Calculated properties

* amorphous HfO2 with 6.7 OH per nm², tetrakis(ethylmethylamido)hafnium adsorbed on a full inhibitor layer of ethanol (bound by EtOH + OH* → C2H5O* + H2O; 5.9 per nm²), 1.19 nm² cell: rev-vdW-DF2//r²SCAN+rVV10 (remark: not checked against measurements; crowded by its periodic images; one patch of a glass that a learned potential made) adsorption energy for molecular (undissociated) adsorption, negative if favourable -0.84 eV
* clean TiN (100) facet, reaction [C4H7O2]* + Ru(EtCp)2 → EtCp* + [C4H7O2]Ru(EtCp)* (Ru(EtCp)2 = bis(ethylcyclopentadienyl)ruthenium) at a full inhibitor layer of butanoic acid (bound by nPrCOOH → C4H7O2* + ½ H2; 5.6 per nm²), in-plane cell area 1.78 nm², pressure of the gas 10 Pa: transition-state theory on r²SCAN+rVV10 (remark: not checked against measurements; from a constrained structure, not a true saddle; the final products' energy is unknown; with estimated vibrations) log10 of the net rate per site in s⁻¹ at 150 °C, ignoring competing reactions -87.6, log10 of the net rate per site in s⁻¹ at 250 °C, ignoring competing reactions -71.0, log10 of the net rate per site in s⁻¹ at 350 °C, ignoring competing reactions -59.7